Computed values

Within r2SCAN0 with 18% exact exchange, AgCs₂AsSe₄ [Fddd] (share: 18) is found to have a r²SCAN0 bandgap (18% Hartree–Fock exchange) of 2.16 eV.